DFT results

r2SCAN run on rhombohedral CdAlSbS [R3m] finished: r2SCAN electron-phonon coupling constant λ at a doping of 0.1 holes per atom = 0.47, r2SCAN logarithmically averaged phonon energy ħω_log at a doping of 0.1 holes per atom = 10.8 meV, r2SCAN superconducting transition temperature from anisotropic theory with 0.1 holes per atom = 0.9 K, superconducting Tc at 0.1 holes/atom (r2SCAN) = 0.9 K
r2SCAN run on tetragonal Cd4BeSe5 [I-4] finished: r2SCAN electron-phonon coupling constant λ at a doping of 0.1 holes per atom = 0.32, r2SCAN logarithmically averaged phonon energy ħω_log at a doping of 0.1 holes per atom = 9.9 meV, r2SCAN superconducting transition temperature from anisotropic theory with 0.1 holes per atom = 0.0 K, superconducting Tc at 0.1 holes/atom (r2SCAN) = 0.0 K
r2SCAN run on monoclinic Cu2HgSiSe3S [Cm] finished: r2SCAN electron-phonon coupling constant λ at a doping of 0.1 holes per atom = 0.40, r2SCAN logarithmically averaged phonon energy ħω_log at a doping of 0.1 holes per atom = 10.9 meV, r2SCAN superconducting transition temperature from anisotropic theory with 0.1 holes per atom = 0.5 K, superconducting Tc at 0.1 holes/atom (r2SCAN) = 0.4 K
r2SCAN run on AgHg2GaTe4 [I-42m] finished: r2SCAN electron-phonon coupling constant λ at a doping of 0.1 holes per atom = 0.32, r2SCAN logarithmically averaged phonon energy ħω_log at a doping of 0.1 holes per atom = 5.5 meV, r2SCAN superconducting transition temperature from anisotropic theory with 0.1 holes per atom = 0.0 K, superconducting Tc at 0.1 holes/atom (r2SCAN) = 0.0 K
r2SCAN run on rhombohedral InGeSe [R-3m] finished: r2SCAN electron-phonon coupling constant λ at a doping of 0.1 holes per atom = 0.47, r2SCAN logarithmically averaged phonon energy ħω_log at a doping of 0.1 holes per atom = 11.9 meV, r2SCAN superconducting transition temperature from anisotropic theory with 0.1 holes per atom = 2.1 K, superconducting Tc at 0.1 holes/atom (r2SCAN) = 1.1 K
r2SCAN run on AgIn3P2Te2 [P-4m2] finished: r2SCAN electron-phonon coupling constant λ at a doping of 0.1 holes per atom = 0.15, r2SCAN logarithmically averaged phonon energy ħω_log at a doping of 0.1 holes per atom = 7.7 meV, r2SCAN superconducting transition temperature from anisotropic theory with 0.1 holes per atom = 0.0 K, superconducting Tc at 0.1 holes/atom (r2SCAN) = 0.0 K
r2SCAN run on tetragonal Be2SnSiP4 [I-4] finished: r2SCAN electron-phonon coupling constant λ at a doping of 0.1 holes per atom = 0.45, r2SCAN logarithmically averaged phonon energy ħω_log at a doping of 0.1 holes per atom = 30.4 meV, r2SCAN superconducting transition temperature from anisotropic theory with 0.1 holes per atom = 2.2 K, superconducting Tc at 0.1 holes/atom (r2SCAN) = 2.3 K
r2SCAN run on tetragonal Ga2GeSe [I-42d] finished: r2SCAN electron-phonon coupling constant λ at a doping of 0.1 holes per atom = 0.74, r2SCAN logarithmically averaged phonon energy ħω_log at a doping of 0.1 holes per atom = 12.3 meV, r2SCAN superconducting transition temperature from anisotropic theory with 0.1 holes per atom = 5.1 K, superconducting Tc at 0.1 holes/atom (r2SCAN) = 5.1 K
r2SCAN run on tetragonal BeGeP2 [I-42d] finished: r2SCAN electron-phonon coupling constant λ at a doping of 0.1 holes per atom = 0.40, r2SCAN logarithmically averaged phonon energy ħω_log at a doping of 0.1 holes per atom = 32.5 meV, r2SCAN superconducting transition temperature from anisotropic theory with 0.1 holes per atom = 1.2 K, superconducting Tc at 0.1 holes/atom (r2SCAN) = 1.2 K
r2SCAN run on trigonal CaBe2As2 [P-3m1] finished: r2SCAN electron-phonon coupling constant λ at a doping of 0.1 holes per atom = 0.40, r2SCAN logarithmically averaged phonon energy ħω_log at a doping of 0.1 holes per atom = 23.9 meV, r2SCAN superconducting transition temperature from anisotropic theory with 0.1 holes per atom = 1.0 K, superconducting Tc at 0.1 holes/atom (r2SCAN) = 0.9 K
r2SCAN run on FeSi-type RuSi [P213] finished: r2SCAN electron-phonon coupling constant λ at a doping of 0.1 holes per atom = 0.18, r2SCAN logarithmically averaged phonon energy ħω_log at a doping of 0.1 holes per atom = 26.2 meV, r2SCAN superconducting transition temperature from anisotropic theory with 0.1 holes per atom = 0.0 K, superconducting Tc at 0.1 holes/atom (r2SCAN) = 0.0 K
r2SCAN run on rhombohedral indium monoselenide [R3m] finished: r2SCAN electron-phonon coupling constant λ at a doping of 0.1 holes per atom = 0.38, r2SCAN logarithmically averaged phonon energy ħω_log at a doping of 0.1 holes per atom = 8.2 meV, r2SCAN superconducting transition temperature from anisotropic theory with 0.1 holes per atom = 0.3 K, superconducting Tc at 0.1 holes/atom (r2SCAN) = 0.2 K
r2SCAN run on tetragonal Ag2InGaTe4 [I-4] finished: r2SCAN electron-phonon coupling constant λ at a doping of 0.1 holes per atom = 0.31, r2SCAN logarithmically averaged phonon energy ħω_log at a doping of 0.1 holes per atom = 6.3 meV, r2SCAN superconducting transition temperature from anisotropic theory with 0.1 holes per atom = 0.0 K, superconducting Tc at 0.1 holes/atom (r2SCAN) = 0.0 K
r2SCAN run on monoclinic Zn3Te2Se [Cc] finished: r2SCAN electron-phonon coupling constant λ at a doping of 0.1 holes per atom = 0.31, r2SCAN logarithmically averaged phonon energy ħω_log at a doping of 0.1 holes per atom = 9.8 meV, r2SCAN superconducting transition temperature from anisotropic theory with 0.1 holes per atom = 0.0 K, superconducting Tc at 0.1 holes/atom (r2SCAN) = 0.0 K
r2SCAN run on monoclinic Y5ScN6 [C2/m] finished: r2SCAN electron-phonon coupling constant λ at a doping of 0.1 holes per atom = 0.27, r2SCAN logarithmically averaged phonon energy ħω_log at a doping of 0.1 holes per atom = 34.0 meV, r2SCAN superconducting transition temperature from anisotropic theory with 0.1 holes per atom = 0.2 K, superconducting Tc at 0.1 holes/atom (r2SCAN) = 0.0 K
r2SCAN run on rhombohedral HgCd4Te5 [R3m] finished: r2SCAN electron-phonon coupling constant λ at a doping of 0.1 holes per atom = 0.26, r2SCAN logarithmically averaged phonon energy ħω_log at a doping of 0.1 holes per atom = 4.6 meV, r2SCAN superconducting transition temperature from anisotropic theory with 0.1 holes per atom = 0.0 K, superconducting Tc at 0.1 holes/atom (r2SCAN) = 0.0 K
r2SCAN run on tetragonal AgCuCdSiTe4 [I-4] finished: r2SCAN electron-phonon coupling constant λ at a doping of 0.1 holes per atom = 0.42, r2SCAN logarithmically averaged phonon energy ħω_log at a doping of 0.1 holes per atom = 7.7 meV, r2SCAN superconducting transition temperature from anisotropic theory with 0.1 holes per atom = 0.4 K, superconducting Tc at 0.1 holes/atom (r2SCAN) = 0.4 K
r2SCAN run on Ga2GeTe [I-42d] finished: r2SCAN electron-phonon coupling constant λ at a doping of 0.1 holes per atom = 0.43, r2SCAN logarithmically averaged phonon energy ħω_log at a doping of 0.1 holes per atom = 12.5 meV, r2SCAN superconducting transition temperature from anisotropic theory with 0.1 holes per atom = 0.7 K, superconducting Tc at 0.1 holes/atom (r2SCAN) = 0.7 K
r2SCAN run on trigonal zirconium(IV) sulfide [P-3m1] finished: r2SCAN electron-phonon coupling constant λ at a doping of 0.1 holes per atom = 0.26, r2SCAN logarithmically averaged phonon energy ħω_log at a doping of 0.1 holes per atom = 13.0 meV, r2SCAN superconducting transition temperature from anisotropic theory with 0.1 holes per atom = 0.0 K, superconducting Tc at 0.1 holes/atom (r2SCAN) = 0.0 K
r2SCAN run on CdZn2S3 [Cc] finished: r2SCAN electron-phonon coupling constant λ at a doping of 0.1 holes per atom = 0.18, r2SCAN logarithmically averaged phonon energy ħω_log at a doping of 0.1 holes per atom = 13.6 meV, r2SCAN superconducting transition temperature from anisotropic theory with 0.1 holes per atom = 0.0 K, superconducting Tc at 0.1 holes/atom (r2SCAN) = 0.0 K
r2SCAN run on cubic Zn4SeS3 [P-43m] finished: r2SCAN electron-phonon coupling constant λ at a doping of 0.1 holes per atom = 0.20, r2SCAN logarithmically averaged phonon energy ħω_log at a doping of 0.1 holes per atom = 14.4 meV, r2SCAN superconducting transition temperature from anisotropic theory with 0.1 holes per atom = 0.0 K, superconducting Tc at 0.1 holes/atom (r2SCAN) = 0.0 K
r2SCAN run on Cd5SeS4 [R3m] finished: r2SCAN electron-phonon coupling constant λ at a doping of 0.1 holes per atom = 0.17, r2SCAN logarithmically averaged phonon energy ħω_log at a doping of 0.1 holes per atom = 7.9 meV, r2SCAN superconducting transition temperature from anisotropic theory with 0.1 holes per atom = 0.0 K, superconducting Tc at 0.1 holes/atom (r2SCAN) = 0.0 K
r2SCAN run on CuSeCN [R3m] finished: r2SCAN electron-phonon coupling constant λ at a doping of 0.1 holes per atom = 0.20, r2SCAN logarithmically averaged phonon energy ħω_log at a doping of 0.1 holes per atom = 10.0 meV, r2SCAN superconducting transition temperature from anisotropic theory with 0.1 holes per atom = 0.0 K, superconducting Tc at 0.1 holes/atom (r2SCAN) = 0.0 K
r2SCAN run on B20 RuGe [P213] finished: r2SCAN electron-phonon coupling constant λ at a doping of 0.1 holes per atom = 0.19, r2SCAN logarithmically averaged phonon energy ħω_log at a doping of 0.1 holes per atom = 18.7 meV, r2SCAN superconducting transition temperature from anisotropic theory with 0.1 holes per atom = 0.0 K, superconducting Tc at 0.1 holes/atom (r2SCAN) = 0.0 K
r2SCAN run on rhombohedral ZnAlAsS [R3m] finished: r2SCAN electron-phonon coupling constant λ at a doping of 0.1 holes per atom = 0.45, r2SCAN logarithmically averaged phonon energy ħω_log at a doping of 0.1 holes per atom = 14.7 meV, r2SCAN superconducting transition temperature from anisotropic theory with 0.1 holes per atom = 1.3 K, superconducting Tc at 0.1 holes/atom (r2SCAN) = 1.0 K
r2SCAN run on cubic MgCd3S4 [P-43m] finished: r2SCAN electron-phonon coupling constant λ at a doping of 0.1 holes per atom = 0.23, r2SCAN logarithmically averaged phonon energy ħω_log at a doping of 0.1 holes per atom = 9.3 meV, r2SCAN superconducting transition temperature from anisotropic theory with 0.1 holes per atom = 0.0 K, superconducting Tc at 0.1 holes/atom (r2SCAN) = 0.0 K
r2SCAN run on Y2ScN3 [P-3m1] finished: r2SCAN electron-phonon coupling constant λ at a doping of 0.1 holes per atom = 0.26, r2SCAN logarithmically averaged phonon energy ħω_log at a doping of 0.1 holes per atom = 37.5 meV, r2SCAN superconducting transition temperature from anisotropic theory with 0.1 holes per atom = 0.1 K, superconducting Tc at 0.1 holes/atom (r2SCAN) = 0.0 K
r2SCAN run on pyrite-type GeN2 [Pa-3] finished: r2SCAN electron-phonon coupling constant λ at a doping of 0.1 holes per atom = 0.29, r2SCAN logarithmically averaged phonon energy ħω_log at a doping of 0.1 holes per atom = 54.2 meV, r2SCAN superconducting transition temperature from anisotropic theory with 0.1 holes per atom = 0.2 K, superconducting Tc at 0.1 holes/atom (r2SCAN) = 0.2 K
r2SCAN run on AgHg2InTe4 [I-42m] finished: r2SCAN electron-phonon coupling constant λ at a doping of 0.1 holes per atom = 0.26, r2SCAN logarithmically averaged phonon energy ħω_log at a doping of 0.1 holes per atom = 4.9 meV, r2SCAN superconducting transition temperature from anisotropic theory with 0.1 holes per atom = 0.0 K, superconducting Tc at 0.1 holes/atom (r2SCAN) = 0.0 K
r2SCAN run on orthorhombic Hg2CdTe2S [Cmc2_1] finished: r2SCAN electron-phonon coupling constant λ at a doping of 0.1 holes per atom = 0.46, r2SCAN logarithmically averaged phonon energy ħω_log at a doping of 0.1 holes per atom = 4.7 meV, r2SCAN superconducting transition temperature from anisotropic theory with 0.1 holes per atom = 0.3 K, superconducting Tc at 0.1 holes/atom (r2SCAN) = 0.3 K
r2SCAN run on orthorhombic Cd4Te3Se [Pmm2] finished: r2SCAN electron-phonon coupling constant λ at a doping of 0.1 holes per atom = 0.26, r2SCAN logarithmically averaged phonon energy ħω_log at a doping of 0.1 holes per atom = 5.6 meV, r2SCAN superconducting transition temperature from anisotropic theory with 0.1 holes per atom = 0.0 K, superconducting Tc at 0.1 holes/atom (r2SCAN) = 0.0 K
r2SCAN run on CdI2-type silicon disulfide finished: r2SCAN electron-phonon coupling constant λ at a doping of 0.1 holes per atom = 1.00, r2SCAN logarithmically averaged phonon energy ħω_log at a doping of 0.1 holes per atom = 18.4 meV, r2SCAN superconducting transition temperature from anisotropic theory with 0.1 holes per atom = 17.6 K, superconducting Tc at 0.1 holes/atom (r2SCAN) = 16.0 K